Simulation summary

Formula & Space group & Functional & Remark & Result \\
\hline
TaTi$_3$Ge$_2$ & P$\bar{3}$m1 & PBEsol+SOC & - & D(E) averaged from about 0.2 eV below to about 0.2 eV above E$_F$ 0.641 states/eV per atom \\
BaAs & P$\bar{6}$m2 & r²SCAN & doubtful & reciprocal of the direction-averaged inverse hole effective mass 0.969 m₀ \\